Calculated properties

Within vdW-DF-C09, tetragonal LaAu4 [I4/mmm] is found to have a ΔEf of -0.51 eV per atom.
trigonal BaTiWO6 [P312] was studied in DFT (r2SCAN), where its ΔEf equals -2.99 eV per atom.